DFT results

formula, space group, functional, result, experimental value
AgCl2O2Os, Amm2, DFT-r2SCAN, mass density 6.18 g/cm^3; E_coh 4.03 eV per atom; density of states at the Fermi level 0.22 per eV per atom, -
CaAlCH, R-3m, DFT-r2SCAN, mass density 2.61 g/cm^3; energy above the convex hull of competing phases 34 meV per atom; E_coh 4.35 eV per atom, -
C6KPtSb2, P3m1, DFT-r2SCAN, mass density 5.16 g/cm^3; energy above the convex hull of competing phases 54 meV per atom; E_coh 5.90 eV per atom; density of states at the Fermi level 0.21 per eV per atom, -
ClCu, I-4, r2SCAN+rVV10, mass density 4.19 g/cm^3; energy above the convex hull of competing phases 96 meV per atom; E_coh 3.26 eV per atom, "ClCu (F-43m): cohesive energy = 143 kcal/mol; ClCu (nantokite, F-43m): density = 4.14 g/cm³ (measured specific gravity)"
As2S17Zn14, Cm, r2SCAN+rVV10, mass density 3.99 g/cm^3; energy above the convex hull of competing phases 37 meV per atom; E_coh 3.30 eV per atom, -
Ruddlesden–Popper NaO4TiY, P-421m, DFT-r2SCAN, mass density 4.25 g/cm^3; energy above the convex hull of competing phases 16 meV per atom; E_coh 6.30 eV per atom, -
Li2MoZn7, Cmmm, DFT-r2SCAN, mass density 6.76 g/cm^3; E_coh 2.01 eV per atom; density of states at the Fermi level 0.245 per eV per atom, -
Ba2CoS3, Pnma, DFT-r2SCAN, mass density 4.50 g/cm^3; energy above the convex hull of competing phases -2 meV per atom; E_coh 4.73 eV per atom, -
BrGeI, Pmmn, r2SCAN+D4, mass density 4.69 g/cm^3, -
AgGa4, P4/mmm, r2SCAN+rVV10, mass density 6.74 g/cm^3; E_coh 2.94 eV per atom; density of states at the Fermi level 0.376 per eV per atom, -
K3NbO7W, P21/m, r2SCAN+rVV10, mass density 4.52 g/cm^3; energy above the convex hull of competing phases 50 meV per atom; E_coh 5.68 eV per atom, -
CdCsP2Pd4, P4/mmm, DFT-r2SCAN, mass density 6.81 g/cm^3; E_coh 3.56 eV per atom; density of states at the Fermi level 0.53 per eV per atom, -
BiBr, C2/m, rev-vdW-DF2, mass density 6.82 g/cm^3; energy above the convex hull of competing phases 23 meV per atom, -
Cs3In4Sb4, I4/mmm, r2SCAN+rVV10, mass density 5.31 g/cm^3; E_coh 2.64 eV per atom; density of states at the Fermi level 0.202 per eV per atom, -
half-Heusler AsHfIr, -, r2SCAN+rVV10, mass density 13.17 g/cm^3; energy above the convex hull of competing phases -22 meV per atom; E_coh 6.77 eV per atom; density of states at the Fermi level 0.00 per eV per atom, -
GeTeTh, I4/mmm, r2SCAN+rVV10, mass density 8.83 g/cm^3; E_coh 5.48 eV per atom; density of states at the Fermi level 0.20 per eV per atom, "GeTeTh (tetragonal): density = 8.97 g/cm³ (powder, X-ray density)"